{"formula": "Ca2W3O8", "sg": "Cm", "xc": "AMSET without the carriers' screening of phonons (r2SCAN's bands fitted to HSE06's, with spin-orbit coupling)", "share of polar phonons in the pure crystal's scattering of electrons at 600 K [%]": 91, "ratio of the best axis's peak power factor with electrons at 600 K by AMSET to the worst axis's at that doping": 33.5, "peak power factor with electrons at 600 K by AMSET along the best axis [μW/(cm K²)]": 8.5, "conductivity with 10¹⁹ electrons per cm³ at 600 K by AMSET [S/cm]": 2, "mobility with 10¹⁹ electrons per cm³ at 600 K by AMSET [cm²/(V s)]": 1}
{"formula": "Cd₂TeSe", "sg": "R3m, #160", "xc": "AMSET without the carriers' screening of phonons (r2SCAN's bands fitted to HSE06's, with spin-orbit coupling)", "share of polar phonons in the pure crystal's scattering of electrons at 600 K [%]": 98, "ratio of the best axis's peak power factor with electrons at 600 K by AMSET to the worst axis's at that doping": 1.0, "peak power factor with electrons at 600 K by AMSET along the best axis [μW/(cm K²)]": 4.0, "conductivity with 10¹⁹ electrons per cm³ at 600 K by AMSET [S/cm]": 217, "mobility with 10¹⁹ electrons per cm³ at 600 K by AMSET [cm²/(V s)]": 135}
{"formula": "Zn₂SiTe₄", "sg": "I-42m, #121", "xc": "AMSET without the carriers' screening of phonons (r2SCAN's bands fitted to HSE06's, with spin-orbit coupling)", "share of polar phonons in the pure crystal's scattering of electrons at 600 K [%]": 99, "ratio of the best axis's peak power factor with electrons at 600 K by AMSET to the worst axis's at that doping": 1.2, "peak power factor with electrons at 600 K by AMSET along the best axis [μW/(cm K²)]": 7.5, "conductivity with 10¹⁹ electrons per cm³ at 600 K by AMSET [S/cm]": 34, "mobility with 10¹⁹ electrons per cm³ at 600 K by AMSET [cm²/(V s)]": 21}
{"formula": "AsS2", "sg": "P21", "xc": "AMSET without the carriers' screening of phonons (r2SCAN's bands fitted to HSE06's, with spin-orbit coupling)", "share of polar phonons in the pure crystal's scattering of electrons at 600 K [%]": 92, "ratio of the best axis's peak power factor with electrons at 600 K by AMSET to the worst axis's at that doping": 25.2, "peak power factor with electrons at 600 K by AMSET along the best axis [μW/(cm K²)]": 27.8, "conductivity with 10¹⁹ electrons per cm³ at 600 K by AMSET [S/cm]": 19, "mobility with 10¹⁹ electrons per cm³ at 600 K by AMSET [cm²/(V s)]": 12}
{"formula": "CuGaSiSe₄", "sg": "I-4, #82", "xc": "AMSET without the carriers' screening of phonons (r2SCAN's bands fitted to HSE06's, with spin-orbit coupling)", "share of polar phonons in the pure crystal's scattering of electrons at 600 K [%]": 92, "ratio of the best axis's peak power factor with electrons at 600 K by AMSET to the worst axis's at that doping": 1.6, "peak power factor with electrons at 600 K by AMSET along the best axis [μW/(cm K²)]": 9.3, "conductivity with 10¹⁹ electrons per cm³ at 600 K by AMSET [S/cm]": 116, "mobility with 10¹⁹ electrons per cm³ at 600 K by AMSET [cm²/(V s)]": 72}
{"formula": "Bi₂MgTe₄", "sg": "R-3m, #166", "xc": "AMSET without the carriers' screening of phonons (r2SCAN's bands fitted to HSE06's, with spin-orbit coupling)", "share of polar phonons in the pure crystal's scattering of electrons at 600 K [%]": 96, "ratio of the best axis's peak power factor with electrons at 600 K by AMSET to the worst axis's at that doping": 4.1, "peak power factor with electrons at 600 K by AMSET along the best axis [μW/(cm K²)]": 6.6, "conductivity with 10¹⁹ electrons per cm³ at 600 K by AMSET [S/cm]": 116, "mobility with 10¹⁹ electrons per cm³ at 600 K by AMSET [cm²/(V s)]": 68}
{"formula": "ε-indium(II) selenide", "xc": "AMSET without the carriers' screening of phonons (r2SCAN's bands fitted to HSE06's, with spin-orbit coupling)", "share of polar phonons in the pure crystal's scattering of electrons at 600 K [%]": 95, "ratio of the best axis's peak power factor with electrons at 600 K by AMSET to the worst axis's at that doping": 1.1, "peak power factor with electrons at 600 K by AMSET along the best axis [μW/(cm K²)]": 5.8, "conductivity with 10¹⁹ electrons per cm³ at 600 K by AMSET [S/cm]": 237, "mobility with 10¹⁹ electrons per cm³ at 600 K by AMSET [cm²/(V s)]": 148}
{"formula": "KInTe₂", "sg": "I4/mcm, #140", "xc": "AMSET without the carriers' screening of phonons (r2SCAN's bands fitted to HSE06's, with spin-orbit coupling)", "share of polar phonons in the pure crystal's scattering of electrons at 600 K [%]": 99, "ratio of the best axis's peak power factor with electrons at 600 K by AMSET to the worst axis's at that doping": 3.3, "peak power factor with electrons at 600 K by AMSET along the best axis [μW/(cm K²)]": 15.7, "conductivity with 10¹⁹ electrons per cm³ at 600 K by AMSET [S/cm]": 53, "mobility with 10¹⁹ electrons per cm³ at 600 K by AMSET [cm²/(V s)]": 33}
{"formula": "AuSbS", "sg": "Pca2₁, #29", "xc": "AMSET without the carriers' screening of phonons (r2SCAN's bands fitted to HSE06's, with spin-orbit coupling)", "share of polar phonons in the pure crystal's scattering of electrons at 600 K [%]": 92, "ratio of the best axis's peak power factor with electrons at 600 K by AMSET to the worst axis's at that doping": 1.9, "peak power factor with electrons at 600 K by AMSET along the best axis [μW/(cm K²)]": 32.3, "conductivity with 10¹⁹ electrons per cm³ at 600 K by AMSET [S/cm]": 165, "mobility with 10¹⁹ electrons per cm³ at 600 K by AMSET [cm²/(V s)]": 103}
{"formula": "Zn₃TeS₂", "sg": "Fdd2, #43", "xc": "AMSET without the carriers' screening of phonons (r2SCAN's bands fitted to HSE06's, with spin-orbit coupling)", "share of polar phonons in the pure crystal's scattering of electrons at 600 K [%]": 96, "ratio of the best axis's peak power factor with electrons at 600 K by AMSET to the worst axis's at that doping": 1.1, "peak power factor with electrons at 600 K by AMSET along the best axis [μW/(cm K²)]": 4.4, "conductivity with 10¹⁹ electrons per cm³ at 600 K by AMSET [S/cm]": 129, "mobility with 10¹⁹ electrons per cm³ at 600 K by AMSET [cm²/(V s)]": 81}
{"formula": "Sn₂Se₃ (tin sesquiselenide)", "sg": "Pnma, #62", "xc": "AMSET without the carriers' screening of phonons (r2SCAN's bands fitted to HSE06's, with spin-orbit coupling)", "share of polar phonons in the pure crystal's scattering of electrons at 600 K [%]": 92, "ratio of the best axis's peak power factor with electrons at 600 K by AMSET to the worst axis's at that doping": 2.5, "peak power factor with electrons at 600 K by AMSET along the best axis [μW/(cm K²)]": 32.7, "conductivity with 10¹⁹ electrons per cm³ at 600 K by AMSET [S/cm]": 37, "mobility with 10¹⁹ electrons per cm³ at 600 K by AMSET [cm²/(V s)]": 23}
{"formula": "MgZnTe2", "sg": "P-4m2", "xc": "AMSET without the carriers' screening of phonons (r2SCAN's bands fitted to HSE06's, with spin-orbit coupling)", "share of polar phonons in the pure crystal's scattering of electrons at 600 K [%]": 97, "ratio of the best axis's peak power factor with electrons at 600 K by AMSET to the worst axis's at that doping": 1.2, "peak power factor with electrons at 600 K by AMSET along the best axis [μW/(cm K²)]": 5.3, "conductivity with 10¹⁹ electrons per cm³ at 600 K by AMSET [S/cm]": 139, "mobility with 10¹⁹ electrons per cm³ at 600 K by AMSET [cm²/(V s)]": 86}